Computed values

monoclinic NbNi₂Al₅ (C2/m), iron substitutional on nickel, 1 in every 8 substituted by vdW-DF2 → D(E) averaged from about 0.4 eV below to about 0.4 eV above E_F 0.310 states/eV per atom
rhombohedral Fe₃CoSi₄ (R3) by r2SCAN meta-GGA → D(E) averaged from about 0.4 eV below to about 0.4 eV above E_F 0.423 states/eV per atom, electron spin polarization in an energy window around E_F -49.09 %, maximum local spin moment 1.147 μB
tetragonal Y₅SnTe₄ (I4/m), neutral yttrium-on-tellurium antisite, supercell of 30 atoms by r2SCAN+SOC → D(E) averaged from about 0.4 eV below to about 0.4 eV above E_F 0.483 states/eV per atom
cubic ScHfAl₄ (F4̄3m) by BEEF-vdW → D(E) averaged from about 0.4 eV below to about 0.4 eV above E_F 0.409 states/eV per atom
tetragonal VPd₃Au₁₂ (P4/mmm), copper substitutional on palladium (site 2 of 2), 1 in every 6 substituted by DFT (PBEsol) → D(E) averaged from about 0.4 eV below to about 0.4 eV above E_F 0.529 states/eV per atom, electron spin polarization in an energy window around E_F 28.14 %, total spin magnetic moment of the cell 5.719 μB, maximum local spin moment 2.349 μB
rhombohedral BaRuIn₃ (R3̄m), platinum substitutional on ruthenium, 1 in every 7 substituted by HISS → D(E) averaged from about 0.4 eV below to about 0.4 eV above E_F 0.442 states/eV per atom
tetragonal NbAu₃ (P4/mmm), zinc substitutional on gold (next to 8 Au and 4 Nb), 1 in every 24 substituted by DFT (PBEsol) → D(E) averaged from about 0.4 eV below to about 0.4 eV above E_F 0.545 states/eV per atom
Y4HfZrC6 (C2/m) by r2SCAN meta-GGA → D(E) averaged from about 0.4 eV below to about 0.4 eV above E_F 0.602 states/eV per atom, excess enthalpy over a mechanical mixture of P3̄m1 Y₂ZrC₃ and P3̄m1 Y₂HfC₃ 0.623 meV/atom
rhombohedral SrTa₃O₆ (R3m), potassium substitutional on strontium, 1 in every 5 substituted by HSE06 hybrid DFT (remark: doubtful: the cell isn't fully relaxed) → D(E) averaged from about 0.4 eV below to about 0.4 eV above E_F 0.259 states/eV per atom
orthorhombic LuPtAl (Pnma), neutral interstitial carbon atom, supercell of 24 atoms by HSE03 → D(E) averaged from about 0.4 eV below to about 0.4 eV above E_F 0.375 states/eV per atom
YIn7 (Fm-3m), Mg substituting for In (next to 12 In), 1 in 28 by r2SCAN meta-GGA → D(E) averaged from about 0.4 eV below to about 0.4 eV above E_F 0.456 states/eV per atom
orthorhombic Sc₈In₂AlGa (Imm2) by r2SCAN meta-GGA → D(E) averaged from about 0.4 eV below to about 0.4 eV above E_F 1.068 states/eV per atom, excess enthalpy over a mechanical mixture of P6̄m2 Sc₄InAl and P6̄m2 Sc₄InGa -2.557 meV/atom
orthorhombic NbPt₂ (Immm), lead substitutional on platinum, 1 in every 18 substituted by MS1 → D(E) averaged from about 0.4 eV below to about 0.4 eV above E_F 0.504 states/eV per atom
cubic HfPtNiZn (F4̄3m), titanium substitutional on hafnium, 25% Ti doping by AM05+SOC → D(E) averaged from about 0.4 eV below to about 0.4 eV above E_F 0.623 states/eV per atom
tetragonal WCo₃ (I4/mmm), ruthenium substitutional on cobalt (site 3 of 3), 1 in every 24 substituted by r2SCAN meta-GGA → D(E) averaged from about 0.4 eV below to about 0.4 eV above E_F 0.663 states/eV per atom, electron spin polarization in an energy window around E_F -17.62 %, total spin magnetic moment of the cell 12.65 μB, maximum local spin moment 1.277 μB
tetragonal TaCoAl₅ (P4/mmm), ruthenium substitutional on cobalt, 1 in every 4 substituted by DFT-LDA → D(E) averaged from about 0.4 eV below to about 0.4 eV above E_F 0.470 states/eV per atom
cubic VCrFeGa (F4̄3m) by DFT (PBEsol) (remark: doubtful) → D(E) averaged from about 0.4 eV below to about 0.4 eV above E_F 0.740 states/eV per atom, electron spin polarization in an energy window around E_F -66.88 %, maximum local spin moment 1.594 μB
orthorhombic Mg₅LaY₂ (Fmmm) by OFR2 → D(E) averaged from about 0.4 eV below to about 0.4 eV above E_F 0.770 states/eV per atom
rhombohedral Au₅In₅Sn₂Bi₃ (R3m) by r2SCAN-L → D(E) averaged from about 0.4 eV below to about 0.4 eV above E_F 0.415 states/eV per atom
Hf₃SnSe₆Te₂, bromine substitutional on tellurium (next to 3 Hf) in a sheet, 1 in every 6 substituted by HSE06 hybrid DFT → D(E) averaged from about 0.4 eV below to about 0.4 eV above E_F 0.103 states/eV per atom
trigonal Hf₂TiS₂Se₄ (P3̄m1) by DFT-LDA (remark: doubtful: the average over energy may be far from the value at the Fermi level itself, and can even change the other way) → D(E) averaged from about 0.4 eV below to about 0.4 eV above E_F 0.255 states/eV per atom
orthorhombic Ta₈Pt (Fmmm), titanium substitutional on tantalum (next to 8 Ta), 1 in every 32 substituted by DFT (PBEsol) → D(E) averaged from about 0.4 eV below to about 0.4 eV above E_F 0.907 states/eV per atom
D03-ordered triiron aluminide, neutral interstitial oxygen atom, supercell of 32 atoms by r2SCAN+rVV10 → D(E) averaged from about 0.4 eV below to about 0.4 eV above E_F 0.680 states/eV per atom, electron spin polarization in an energy window around E_F -51.92 %, total spin magnetic moment of the cell 58.84 μB, maximum local spin moment 2.672 μB
tetragonal TiGaAl (I4₁/amd) by DFT (PBEsol) → D(E) averaged from about 0.4 eV below to about 0.4 eV above E_F 0.448 states/eV per atom
tetragonal PdNiGe (P4/nmm), lead substitutional on palladium, 1 in every 8 substituted by DFT (PBEsol) → D(E) averaged from about 0.4 eV below to about 0.4 eV above E_F 0.405 states/eV per atom
NbSe2 (P63/mmc), Bi substituting for Nb (site 2 of 2), 1 in 12 by HSE06+D3(BJ) → D(E) averaged from about 0.4 eV below to about 0.4 eV above E_F 0.475 states/eV per atom
Ti2Nb3CN4 (P-6m2) by DFT-LDA → D(E) averaged from about 0.4 eV below to about 0.4 eV above E_F 0.497 states/eV per atom
cubic Mo₇Ni (Im3̄m), neutral vacancy on the molybdenum sublattice (next to 8 Mo), supercell of 32 atoms by r2SCAN meta-GGA (remark: doubtful: the average over energy may be far from the value at the Fermi level itself, and can even change the other way) → D(E) averaged from about 0.4 eV below to about 0.4 eV above E_F 0.910 states/eV per atom
hexagonal Mn₄ZnN₃ (P6₃/mmc) by DFT-LDA → D(E) averaged from about 0.4 eV below to about 0.4 eV above E_F 0.652 states/eV per atom, electron spin polarization in an energy window around E_F -17.64 %, maximum local spin moment 2.319 μB
tetragonal RhPt₁₂In₃ (P4/mmm) by r2SCAN meta-GGA → D(E) averaged from about 0.4 eV below to about 0.4 eV above E_F 0.877 states/eV per atom
MoCu (P4/mmm), W substituting for Mo, 1 in 16 by HSE12s → D(E) averaged from about 0.4 eV below to about 0.4 eV above E_F 0.541 states/eV per atom
Sr3Mg2Au4Ga2 (P-3m1), neutral Au vacancy (4-fold site), 33-atom cell by DFT (PBEsol) → D(E) averaged from about 0.4 eV below to about 0.4 eV above E_F 0.543 states/eV per atom